Ag2HgIrF8 (P2/m) by DFT (r2SCAN) -> splitting between the top valence band and the next same-spin band 0.05 eV
CuTe2I (#14) by r2SCAN+rVV10 -> Cu 3d electron count per atom (filled states) 9.8, centre of gravity of the occupied Cu 3d states with respect to the top of the valence band -1.73 eV, Te 5s electron count per atom (filled states) 1.9, centre of gravity of the occupied Te 5s states with respect to the top of the valence band -11.36 eV, Te 5p electron count per atom (filled states) 4.0, centre of gravity of the occupied Te 5p states with respect to the top of the valence band -3.09 eV
SrGa2Sn2 (#139) by DFT (r2SCAN) -> unscreened free-carrier plasma energy ħω_p 6.63 eV, minimum unscreened plasma energy over polarizations 2.52 eV, lowest plasmon energy 12.51 eV, percentage of solar radiation absorbed by an opaque slab 35 %, visible light transmittance of a 10 nm film 16 %, width of the photon-energy range with hyperbolic dispersion 0.65 eV
Y2Ir4ZnSi3 (#115) by DFT (r2SCAN) -> Drude plasma energy ħΩ_p 3.91 eV, RMS Fermi velocity 3.90 ×10⁵ m/s, figure of merit ρ0λ 14.0 ×10⁻¹⁶ Ω m², ħω_p,min 3.18 eV, maximum Drude plasma frequency 4.23 eV, resistivity scaling figure of merit ρλ for the best axis 12.7 ×10⁻¹⁶ Ω m²